{"compound": "underdense amorphous InGaZnO4 of density 5.53 g/cm³", "system": "O atom (bonded to 2 Ga and 1 Zn; 3.34 Å from the defect) at an O vacancy (charge 0; the missing O was bonded to 1 Ga and 3 Zn; nearest metals Zn at 1.7 Å, Ga at 1.8 Å, Zn at 2.2 Å, Zn at 3.3 Å and Zn at 3.5 Å)", "method": "LAK on r2SCAN geometries", "remark": "such values missed their lab check; a learned potential made the glass", "¹⁷O C_Q [MHz]": 5.17}